| Crystal | System | Method | Remark | Activation barrier (from the adsorbed state) [eV] | Transition-state energy (relative to the separated reactants) [eV] | Reverse barrier (from the adsorbed products) [eV] |
|---|---|---|---|---|---|---|
| hydroxylated α-cristobalite SiO2(101) (single silanols, 4.9 OH/nm²) | reaction OH* + EtOH → OEt* + H2O (surface group's replacement), 1.63 nm² cell | HSE06-D3(BJ)//r2SCAN+rVV10 with a ωB97M-V cluster correction | not checked against measurements | 1.52 | 0.68 | 1.50 |